DFT (PBE) gives tetragonal TaMoN (space group P4/nmm, no. 129) (+1.6% uniaxial strain along [100], other dimensions held) a density of states within about 0.2 eV of the Fermi level of 0.269 states/eV per atom, an energy relative to the unstrained cell of 5.168 meV/atom and a uniaxial stress, positive in tension of 8.302 GPa.
DFT (PBE) gives tetragonal RuNiAl₂ (space group P4/mmm, no. 123) (+3% shear strain between [100] and [001]) a density of states within about 0.2 eV of the Fermi level of 0.350 states/eV per atom, a mean Fermi velocity of 5.292 10⁵ m/s, an energy relative to the unstrained cell of 3.787 meV/atom and a shear stress of 3.147 GPa.
WC gives rutile WO2 (space group P42/mnm) (remark: doubtful) a density of states within about 0.2 eV of the Fermi level of 0.311 states/eV per atom.
DFT (PBEsol) gives hexagonal Hf₂NbMoN₄ (space group P6̄m2, no. 187) (+0.5% biaxial strain in the (0001) plane) a density of states within about 0.2 eV of the Fermi level of 0.435 states/eV per atom, an energy relative to the unstrained cell of 0.972 meV/atom and a mean in-plane stress, positive in tension of 2.960 GPa.
DFT (PBE) gives orthorhombic CaZn₂Cu₃ (space group Cmmm, no. 65) (-1.5% uniaxial strain along [100]) (remark: doubtful: the k-mesh, or the interpolation on it, may be too coarse) a density of states within about 0.2 eV of the Fermi level of 0.463 states/eV per atom.
AM05 gives monoclinic Ir₂Ni₂SiGe₃ (space group Pm, no. 6) (at 4 GPa) (remark: doubtful: the k-mesh, or the interpolation on it, may be too coarse) a density of states within about 0.2 eV of the Fermi level of 0.330 states/eV per atom.
DFT (PBE) gives cubic Ti₄C₃N (space group Pm3̄m, no. 221) a density of states within about 0.2 eV of the Fermi level of 0.225 states/eV per atom, a shear modulus (Hill average) of 194.6 GPa, a Young's modulus (Hill average) of 466.6 GPa, an elastic constant C11 of 531.4 GPa, an elastic constant C12 of 121.9 GPa and an elastic constant C44 of 188.1 GPa.
DFT (PBE) predicts that MgAl (space group P2/m) (+1% uniaxial strain along [001], other dimensions held) has a density of states within about 0.2 eV of the Fermi level of 0.453 states/eV per atom.
rSCAN gives tetragonal Y₂Ni₂O₃S₃ (space group P4̄m2, no. 115) a density of states within about 0.2 eV of the Fermi level of 0.276 states/eV per atom.
r²SCAN+rVV10 gives MoGeSi (space group I4mm) (+3% biaxial strain in the (001) plane) (remark: doubtful) a density of states within about 0.2 eV of the Fermi level of 0.084 states/eV per atom.
DFT (PBE) predicts that trigonal FeCoPd (space group P3m1, no. 156) has a density of states within about 0.2 eV of the Fermi level of 1.173 states/eV per atom, a mean Fermi velocity of 2.482 10⁵ m/s, a spin polarisation near the Fermi level of -73.45 % and a largest spin moment on one atom of 2.810 μB.
TPSS predicts that tetragonal PbSn (space group I4̄m2, no. 119) has a density of states within about 0.2 eV of the Fermi level of 0.576 states/eV per atom and a mean Fermi velocity of 11.73 10⁵ m/s.
DFT (r2SCAN) gives rhombohedral Co₂NiCu (space group R3m, no. 160) (+0.8% biaxial strain in the (10-10) plane) a density of states within about 0.2 eV of the Fermi level of 0.798 states/eV per atom, a mean Fermi velocity of 3.593 10⁵ m/s, a spin polarisation near the Fermi level of -65.53 % and a largest spin moment on one atom of 1.861 μB.
DFT (r2SCAN) gives a 2D sheet of TiMoSe₂Te₂ a density of states within about 0.2 eV of the Fermi level of 0.547 states/eV per atom.
AM05 gives orthorhombic Ru₅Ni₃ (space group Pmm2, no. 25) (-3.6% biaxial strain in the (001) plane) a density of states within about 0.2 eV of the Fermi level of 1.134 states/eV per atom.
DFT (PBE) gives MoW3 (space group Fm-3m) (+2% biaxial strain in the (001) plane) (remark: doubtful: the k-mesh, or the interpolation on it, may be too coarse) a density of states within about 0.2 eV of the Fermi level of 0.519 states/eV per atom and a mean Fermi velocity of 5.492 10⁵ m/s.
DFT (LDA) gives hexagonal Fe₃Sn (space group P6₃/mmc, no. 194) (no spin) a density of states within about 0.2 eV of the Fermi level of 2.937 states/eV per atom.
LAK gives tetragonal TiRuNiPt (space group P4mm, no. 99) a density of states within about 0.2 eV of the Fermi level of 1.026 states/eV per atom and a mean Fermi velocity of 2.201 10⁵ m/s.
LAK gives rhombohedral RuIr (space group R3̄m, no. 166) (+2.4% shear strain between [0001] and [1-100]) a density of states within about 0.2 eV of the Fermi level of 0.920 states/eV per atom, a mean Fermi velocity of 6.900 10⁵ m/s, an energy relative to the unstrained cell of 5.134 meV/atom and a shear stress of 4.746 GPa.
SCAN gives CsCl-type YCu (at 4 GPa) a density of states within about 0.2 eV of the Fermi level of 0.526 states/eV per atom and a mean Fermi velocity of 6.541 10⁵ m/s.
AM05 gives tetragonal Co₆Zn₂BN (space group P4/mmm, no. 123) a density of states within about 0.2 eV of the Fermi level of 1.048 states/eV per atom, a spin polarisation near the Fermi level of -43.99 % and a largest spin moment on one atom of 0.510 μB.
DFT (LDA) gives trigonal TaReS₂Se₂ (space group P3m1, no. 156) a density of states within about 0.2 eV of the Fermi level of 0.767 states/eV per atom and a largest spin moment on one atom of 0.000 μB.
DFT (LDA) gives trigonal NiCuAl₃ (space group P3m1, no. 156) a density of states within about 0.2 eV of the Fermi level of 0.197 states/eV per atom.
GFN1-xTB (tight binding) predicts that a 2D sheet of NbWS₄ (+1.6% biaxial strain in its plane) has a density of states within about 0.2 eV of the Fermi level of 0.867 states/eV per atom, an energy relative to the unstrained cell of 5.382 meV/atom and a mean in-plane stress, positive in tension of 1.495 N/m.